Calculated properties

According to HSE06, monoclinic TiCaAs$_2$O$_8$ (C2/m, #12) has a mean distance from the Ca site to its 6 nearest neighbours of 2.449 Å.
At the r²SCAN level, monoclinic ZrHf$_2$Ca$_2$O$_8$ (C2/m, #12) shows a mean distance from the Ca site to its 6 nearest neighbours of 2.413 Å.